DFT results

- InGaP2 (110)–TiGe2 interface: DFT-r2SCAN interfacial energy per unit area (γ_int) 0.54 J/m^2
- Ge (111)–Au interface: DFT-r2SCAN interfacial energy per unit area (γ_int) 0.50 J/m^2
- GaSb (100)–VPt interface: DFT-r2SCAN interfacial energy per unit area (γ_int) 0.70 J/m^2
- AlGaAs2 (110)–ScGa interface: DFT-r2SCAN interfacial energy per unit area (γ_int) 0.01 J/m^2
- N-terminated diamond (100)–NbRh3 interface: DFT-r2SCAN interfacial energy per unit area (γ_int) 3.66 J/m^2
- InGaP2 (001)–Y5Si3 interface: DFT-r2SCAN interfacial energy per unit area (γ_int) -1.18 J/m^2
- CuAl on 4H-SiC(0001): DFT-r2SCAN interfacial energy per unit area (γ_int) 1.99 J/m^2
- NiSi2 on InP(001): DFT-r2SCAN interfacial energy per unit area (γ_int) 0.99 J/m^2
- InGaP2 (001)–LaC2 interface: DFT-r2SCAN interfacial energy per unit area (γ_int) -0.57 J/m^2
- AlSb (001)–Bi interface: DFT-r2SCAN interfacial energy per unit area (γ_int) 0.54 J/m^2
- LaRh2 on CdSe(0001): DFT-r2SCAN interfacial energy per unit area (γ_int) -0.62 J/m^2
- Ti3Ga on ZnTe(001): DFT-r2SCAN interfacial energy per unit area (γ_int) 0.42 J/m^2
- PdBi2 on AlN(0001): DFT-r2SCAN interfacial energy per unit area (γ_int) 1.95 J/m^2
- 4H-SiC (0001)–TiPt8 interface: DFT-r2SCAN interfacial energy per unit area (γ_int) 0.50 J/m^2
- W on Ga2AsP(001): DFT-r2SCAN interfacial energy per unit area (γ_int) 1.95 J/m^2
- ScAg on SiGe(001): DFT-r2SCAN interfacial energy per unit area (γ_int) -0.40 J/m^2
- AlN (0001)–PtTe interface: DFT-r2SCAN interfacial energy per unit area (γ_int) 1.78 J/m^2
- InAlAs2 (001)–ZrB2 interface: DFT-r2SCAN interfacial energy per unit area (γ_int) 1.99 J/m^2
- In2AsP (001)–PtSi interface: DFT-r2SCAN interfacial energy per unit area (γ_int) 0.69 J/m^2
- LaS on GaSb(001): DFT-r2SCAN interfacial energy per unit area (γ_int) 0.25 J/m^2
- Si (110)–Sc interface: DFT-r2SCAN interfacial energy per unit area (γ_int) -2.18 J/m^2
- YGa6 on InAlP2(110): DFT-r2SCAN interfacial energy per unit area (γ_int) 0.36 J/m^2
- Mo3Si on Si(001), with segregated Li: DFT-r2SCAN interfacial energy per unit area (γ_int) 1.28 J/m^2
- In2AsP (001)–YAs interface: DFT-r2SCAN interfacial energy per unit area (γ_int) 0.81 J/m^2